Simulation summary

amorphous In-Ga-Zn-O (In:Ga:Zn = 4:2:3), O atom (bonded to 3 In; 2.89 Å from the defect) at interstitial H (charge +1; as a hydroxyl; nearest metals Zn at 2.4 Å, In at 2.4 Å, In at 2.7 Å, In at 2.8 Å and In at 3.0 Å); HSE06 on r2SCAN geometries (remark: such values missed their lab check; a learned potential made the glass); quadrupole coupling C_Q of ¹⁷O 4.10 MHz